Calculated properties

## Zn5S3Se2 [R3m]
DFT-LDA results
calculated min. direct gap: 1.643 eV